{"compound": "Al(111) with adsorbed N2H4 and no other surface species or termination layer", "system": "adsorbed as the whole molecule, 0.91 per square nanometre", "method": "rev-vdW-DF2", "remark": "the same calculation in r2SCAN+rVV10 missed its lab check", "adsorption energy (negative if bound) [eV]": -0.85}
{"compound": "P42/nmc tetragonal Hf0.5Zr0.5O2 containing 6.25% scandium and 3.12% tungsten on the metal sites", "system": "σ = 0, single SQS configuration, Zr15Hf14Sc2WO64", "method": "r2SCAN+rVV10", "remark": "this method missed its lab check", "energy relative to the polar Pca21 phase [meV per formula unit]": 44.7}
{"compound": "wurtzite CdSe, space group P6₃mc (No. 186), doped with In at 2.78% of the Cd sites (4.9×10^20 cm^-3)", "system": "periodically repeated neutral impurity, at the pure host's r2SCAN+rVV10 lattice constants, SOC not included", "method": "r2SCAN", "remark": "not checked against measurements", "shift of the valence band edge on doping (aligned at the host's cores) [eV]": -0.030, "spectral weight kept by the valence band edge [%]": 97, "share of the valence band edge on In [%]": 0.1, "shift of the conduction band edge on doping (aligned at the host's cores) [eV]": -0.099, "spectral weight kept by the conduction band edge [%]": 97, "share of the conduction band edge on In [%]": 5.5}
{"compound": "2H-MoS2", "space_group": "P63/mmc", "system": "O_{S}–O_{S} complex, 2H polytype, at the measured lattice, charge 0, D3h symmetry, local vibrational mode: the highest of 4, shared by the defect's O and O", "method": "RPBE", "harmonic wavenumber [cm-1]": 629}
{"compound": "bare W(110)", "system": "Cl atom (bonded to Si, and to W of the surface) of intact adsorbed SiH2Cl2, coverage 0.88 per nm²", "method": "r2SCAN+rVV10", "remark": "at best metastable, as a reacted form is lower", "bond length Cl-Si [Å]": 2.24, "bond length Cl-W (to the surface) [Å]": 2.61, "height above the adsorbate-free surface's top heavy atom [Å]": 2.7}
{"compound": "rutile GeO2", "system": "v_{O}–N_{O} complex, charge +1, nearly C2v symmetry", "method": "r2SCAN", "mean distance from N to 2 Ge neighbours (for the defect's N) [Å]": 1.791, "net spin moment [μB]": 0}
{"compound": "CH3* → CH2* + H* on Rh(100)", "method": "rev-vdW-DF2", "remark": "not checked against measurements", "reaction energy (each species adsorbed separately) [eV]": -0.22}
{"compound": "amorphous indium-zinc oxide (5:1 In:Zn)", "system": "In atom (with a share of the trapped electrons; neighbours O at 2.11, 2.11, 2.14 and 2.18 Å; nearest metal Zn at 2.91 Å; 4.38 Å from the defect) at interstitial H (charge -1; as a hydroxyl; nearest metals Zn at 2.5 Å, Zn at 2.7 Å, In at 2.8 Å, In at 2.8 Å and In at 2.9 Å)", "method": "r2SCAN ΔSCF", "remark": "not checked against measurements; a learned potential made the glass; it may ionize in a larger cell; metals trap two of the electrons, and in HSE06 such forms are almost never as stable as charge +1; without the cell's charged background, about 0.2 eV higher per unit of positive charge", "core-level In 3d binding-energy shift (relative to its element's mean in the defect-free film) [eV]": -0.76}
{"compound": "SiH3Cl* dissociation to SiH3* + Cl* on the Ni/Si termination of NiSi(111), Cl-precovered at 6.9 nm⁻²", "system": "A = 1.16 nm²", "method": "r2SCAN+rVV10//rev-vdW-DF2", "remark": "the same calculation in rev-vdW-DF2 missed its lab check on clean surfaces' barriers; the surface itself rearranges; the layer rearranges into a higher form than its reference, and a lower one may exist; DFT didn't follow the whole path", "activation barrier from the adsorbed reactant [eV]": 1.32, "energy of the transition state relative to the gas-phase reactant [eV]": 0.98}
{"compound": "TeO2 (amorphous)", "system": "reaction Te-O + HF → Te-F + H-O of one molecule with one Te-O bond, mean value for 3 representative bonds", "method": "r2SCAN on r2SCAN+rVV10 geometries", "remark": "the same calculation in r2SCAN+rVV10 missed its lab check on reaction energies; a learned potential made the glass; many such bonds gave no path; at some sites the attacked bond doesn't fully break", "reaction energy (from the free gas and the empty glass, negative if favourable) [eV]": 0.19}
{"compound": "missing O atom with F added, near the boundary of amorphous HfO2 on amorphous Al2O3", "system": "5.5 Å from interface 1 on the amorphous HfO2 side", "method": "HSE06", "remark": "one site in one model", "net spin moment (charge state +1) [μB]": 0.00, "length of the F atom's shortest bond, to Hf (charge state +1) [Å]": 2.212, "intrinsic atomic orbital (IAO) charge of the F atom (charge state +1) [e]": -0.54}
{"compound": "amorphous SiO2 with a surface fluorine density of 4.1 nm⁻²", "system": "C atom (bonded to H, C and N; one of 2 alike) of intact adsorbed 1,3-dimethylimidazol-2-ylidene, coverage 0.69 × 10¹⁴ cm⁻²", "method": "PBEsol ΔSCF on r2SCAN+rVV10 geometries", "remark": "not checked against measurements; one small patch, and a learned potential made the glass; the surface is metastable, as it has a lower form", "core-level C 1s binding-energy shift (relative to C bonded to H, C and N in gaseous IMe) [eV]": 1.05}